First-principles data

r²SCAN+U+rVV10 shifted to the HSE06 gap predicts that monoclinic Cl8Fe2Sb [No. 12] has a refractive index at 589 nm (at 37° from a) of 1.68, a refractive index at 589 nm (along b) of 1.99 and a refractive index at 589 nm (at 42° from c) of 2.18.